Formula & System & Method & Remark & Result \\
\hline
V_O + 2H defect close to the β-Ga2O3(-201)/amorphous Al2O3 interface & 3.3 Å into β-Ga2O3 from interface 1 & HISS & one site in one model; the passivant doesn't stay bonded at the defect; includes a wider rearrangement of the stack; its depth differs with its charge; the same calculation in HSE06 missed its lab check & transition level above valence band of β-Ga2O3 (+4/+2) 2.31 eV \\
an O vacancy near the interface of amorphous SiO2 on β-Ga2O3(-201) & 2.9 Å into the β-Ga2O3 from interface 1, at a site bonded to 4 Ga & TASK & one site in one model; not converged with the cell's size; the same calculation in HSE06 missed its lab check & transition level above valence band of β-Ga2O3 (+2/0) 2.29 eV; transition level above valence band of β-Ga2O3 (0/-2) 3.11 eV \\